{"formula": "hafnium niobium tungsten carbide (HfNb₃WC₅)", "sg": "R3m", "xc": "DFT (PBEsol)", "density of states within about 0.4 eV of the Fermi level [states/eV per atom]": 0.332}
{"formula": "ordered ScAs₀.₅Sb₀.₅", "sg": "P6₃/mmc", "case": "tin substituting for antimony, 1 out of 8", "xc": "BEEF-vdW", "density of states within about 0.4 eV of the Fermi level [states/eV per atom]": 0.321}
{"formula": "ordered BaSb₀.₅As₀.₅", "sg": "Cm", "xc": "DFT (PBEsol)", "density of states within about 0.4 eV of the Fermi level [states/eV per atom]": 0.299, "energy of mixing from BaSb and BaAs in the C2/m structure [meV/atom]": 23.15}
{"formula": "vanadium tungsten carbide (VWC₂)", "sg": "Imm2", "xc": "r2SCAN meta-GGA", "density of states within about 0.4 eV of the Fermi level [states/eV per atom]": 0.644}
{"formula": "calcium platinum nickel silicide (Ca₂Pt₃NiSi₄)", "sg": "P4̄m2", "case": "neutral missing platinum atom (4-fold site), supercell of 30 atoms", "xc": "DFT (PBEsol)", "density of states within about 0.4 eV of the Fermi level [states/eV per atom]": 0.463}
{"formula": "intermetallic Nb₃Au₂", "sg": "I4/mmm", "case": "cobalt substituting for gold, x_Co = 25%", "xc": "DFT (PBEsol)", "density of states within about 0.4 eV of the Fermi level [states/eV per atom]": 0.886}
{"formula": "intermetallic Y₂VRh₃", "sg": "R3̄m", "xc": "LAK", "density of states within about 0.4 eV of the Fermi level [states/eV per atom]": 0.554}
{"formula": "CaMg2Cu2", "sg": "C2/m", "case": "neutral B interstitial, 45-atom cell", "xc": "DFT (PBEsol)", "density of states within about 0.4 eV of the Fermi level [states/eV per atom]": 0.465}